First-principles data

## H6 K2 Pd1 in Fm-3m, #225
SOGGA results
Hill shear modulus: 9.27 GPa
aggregate Young's modulus Y (VRH): 23.56 GPa
elastic modulus C11: 28.96 GPa
elastic modulus C12: 11.13 GPa
elastic modulus C44: 9.52 GPa

## B5 Bi1 P2 Sb2 in R3m, #160
PET-OMat-S (machine-learned potential) results
Hill shear modulus: 84.01 GPa
aggregate Young's modulus Y (VRH): 200.7 GPa
elastic modulus C11: 224.4 GPa
elastic modulus C12: 52.58 GPa
elastic modulus C13: 43.61 GPa
elastic modulus C33: 258.0 GPa

## As1 Ca1 H1 Mn1 in P4/nmm, #129
PET-OMat-S (machine-learned potential) results
Hill shear modulus: 35.36 GPa
aggregate Young's modulus Y (VRH): 89.46 GPa
elastic modulus C11: 127.3 GPa
elastic modulus C12: 57.56 GPa
elastic modulus C13: 50.77 GPa
elastic modulus C33: 57.80 GPa

## BeZnGe2N4 in Ama2
PET-OMAD-S (machine-learned potential) results
Hill shear modulus: 112.0 GPa
aggregate Young's modulus Y (VRH): 278.7 GPa
highest Γ-point phonon frequency of the simulation cell: 752.4 1/cm
relative energy E_rel (reference: I-4 ordering): 62.00 meV/atom
Poisson's ratio (Hill): 0.244
longitudinal wave velocity of the polycrystalline aggregate: 7.710 km s⁻¹

## Ge1 Pt4 S5 in R-3m, #166
PET-OMat-S (machine-learned potential) results
Hill shear modulus: 30.50 GPa
aggregate Young's modulus Y (VRH): 83.99 GPa
elastic modulus C11: 160.3 GPa
elastic modulus C12: 96.36 GPa
elastic modulus C13: 99.56 GPa
elastic modulus C33: 122.9 GPa

## Bi1 K1 O6 Sn2 in R3, #146
PET-MAD-S 1.6 (machine-learned potential) results
Hill shear modulus: 70.89 GPa
aggregate Young's modulus Y (VRH): 179.6 GPa
elastic modulus C11: 241.2 GPa
elastic modulus C12: 109.7 GPa
elastic modulus C13: 67.50 GPa
elastic modulus C33: 199.7 GPa

## Ge1 Ni2 Se4 in Fd-3m, #227
DFT-LDA results
remark: doubtful
Hill shear modulus: 16.14 GPa
aggregate Young's modulus Y (VRH): 45.63 GPa
Poisson's ratio (Hill): 0.414

## MgNbFeAl in F-43m, on the lattice of MgNbRuAl
N12 results
Hill shear modulus: 46.52 GPa
aggregate Young's modulus Y (VRH): 121.4 GPa
elastic modulus C11: 156.0 GPa
elastic modulus C12: 77.45 GPa
elastic modulus C44: 52.08 GPa